DFT results

According to r²SCAN+rVV10, free-standing Janus WSSe ML (2H) containing C at one S site (remark: not checked against measurements) has a formation energy when neutral (from graphite and α-S) of 3.77 eV. According to HSE, CH on Se's site in free-standing monolayer 2H-WSe2 (remark: depends on the cell's size; a lower bound, as the guest's own compounds aren't counted; not checked against measurements) has a formation energy when neutral (W-rich, with C from graphite and H from H2 gas) of 1.30 eV and a formation energy when neutral (Se-rich, with C from graphite and H from H2 gas) of 2.27 eV. According to HSE, B on Se's site in free-standing monolayer 2H-MoSe2 (remark: a lower bound, as the guest's own compounds aren't counted; not checked against measurements) has a formation energy when neutral (Mo-rich, with B from α-B) of 2.33 eV and a formation energy when neutral (Se-rich, with B from α-B) of 3.48 eV. According to HSE, a vacancy of S beside a vacancy of S across the layer in free-standing monolayer 2H-MoS2 (remark: not checked against measurements) has a formation energy when neutral (from α-S) of 5.78 eV, a formation energy when neutral (Mo-rich) of 2.86 eV and a formation energy when neutral (S-rich) of 5.78 eV.